According to r2SCAN+rVV10 on rescaled r2SCAN geometries, B trapped at a vacancy of Nb in NbSi2 [P6222] (B next to 4 Si) (remark: not checked against measurements) has a binding energy Eb between the vacancy and the B interstitial (zero-point vibrations omitted, positive if binding is favourable) of 0.60 eV and a B–vacancy binding energy (relative to interstitial B, positive for attraction, with r2SCAN ZPE correction) of 0.59 eV.
At the r2SCAN level, B at a vacancy trap on the N sublattice of MoN [Pnma] (B coordinated by 6 Mo) (remark: not checked against measurements) shows a binding energy Eb between the vacancy and the B interstitial (zero-point vibrations omitted, positive if binding is favourable) of 4.31 eV and a vacancy trapping energy of interstitial boron with zero-point correction (positive when trapping is favorable) of 4.32 eV.
At the r2SCAN level, B at a vacancy trap on the Al sublattice of Mo3Al [Pm-3n] (B coordinated by 12 Mo) (remark: not checked against measurements) shows a binding energy Eb between the vacancy and the B interstitial (zero-point vibrations omitted, positive if binding is favourable) of 4.42 eV and a vacancy trapping energy of interstitial boron with zero-point correction (positive when trapping is favorable) of 4.50 eV.